First-principles data

According to revPBE, rutile magnesium fluoride (P4₂/mnm) has an ε∞ of 1.98. As measured, it has an electronic permittivity of 1.91 (rutile).

At the DFT (r2SCAN) level, tetragonal zirconium dioxide (at the r2SCAN+D4 geometry) shows an ε∞ of 5.08. As measured, ZrO2 (P42/nmc) has an electronic permittivity of 4.9 (tetragonal, average over directions).

At the r²SCAN with independent particles and r²SCAN's gap level, rutile zinc difluoride (P4₂/mnm) (structure from r2SCAN relaxation) shows an ε∞ of 2.42.

According to DFT (LDA), Ba₃Sr₂Ti₅O₁₅ (C2/m) has an ε∞ of 6.56.

According to hybrid DFT (HSE06), trirutile nickel tantalate (geometry from r2SCAN with Grimme's D3 correction) (remark: on the structure from r²SCAN+D3) has an ε∞ of 4.83.

At the PBE0 level, barium zinc fluoride (Cmc2₁) shows an ε∞ of 2.29.

At the DFT (r2SCAN) level, NaCl-type lithium bromide (at the r2SCAN+D4 geometry) shows an ε∞ of 3.24. In the lab, LiBr (Fm-3m) shows an electronic permittivity of 3.17.

At the PBEsol+U level, Ba₂YbTaO₆ (Fm3̄m) (remark: on the crystal relaxed again in that) shows an ε∞ of 4.76.

At the HSEsol level, Sr3Ga3TaSi2O14 (P321) shows an ε∞ of 3.14.

At the r²SCAN with independent particles and G0W0's gap level, YAG (Y3Al5O12) (Ia-3d) (on the r2SCAN structure) shows an ε∞ of 3.03. Experiment gives Y3Al5O12 (Ia-3d) an electronic permittivity of 3.5 (garnet).

According to HSE06+D3, barium gadolinium niobate double perovskite (I4/m) has an ε∞ of 4.29.

According to r²SCAN+rVV10 with independent particles and G0W0's gap, zinc-blende cadmium telluride (at the r2SCAN+rVV10 geometry) has an ε∞ of 6.89. In the lab, CdTe (F-43m) shows an electronic permittivity of 7.3.

According to HSEsol, DyFeO3 (Pnma) has an ε∞ of 5.06.

According to DFT-PBE, GdScO3 (Pnma) has an ε∞ of 4.98.

At the PBE+D3 level, CdCl2-type NiCl2 (R-3m) (remark: D3 may have made this false) shows an ε∞ of 5.25.

According to hybrid DFT (HSE06), lithium hydride (Fm3̄m) has an ε∞ of 3.98. Experimentally, LiH (Fm-3m) has an electronic permittivity of 3.6 (low temperature).